Calculated properties

- Bi$_{4}$Sb$_{3}$S (Pm, monoclinic): r2SCAN+rVV10 volume 31.2 Å³/atom
- Co$_{5}$SiB$_{2}$ (I4/mcm, tetragonal): r2SCAN volume 9.2 Å³/atom